DFT results

When olivine-type Ca2SiS4 is calculated with r2SCAN, the electron effective mass along b is 0.71 m₀, the electron effective mass along c is 0.75 m₀ and the electron mass parallel to the a-axis is 11 m₀.

When Fe3V2WP6O24 (space group R3) is calculated with r²SCAN+U, the me* in the ab plane is 36 m₀ and the electron effective mass along c is 22 m₀.